First-principles data

Task: estimate the HSE12 result for Ga substituting for Al in FeAlGe [P42/mmc] (12.5% Ga).
Answer: density of states within about 0.4 eV of the Fermi level 0.331 states/eV per atom

Task: estimate the PBEsol result for a neutral Pd-on-Fe antisite in PdPt6Fe [P4/mmm] (32-atom cell).
Answer: density of states within about 0.4 eV of the Fermi level 1.130 states/eV per atom, spin polarisation near the Fermi level -5.18 %, net spin moment of the cell 14.92 μB and largest spin moment on one atom 3.272 μB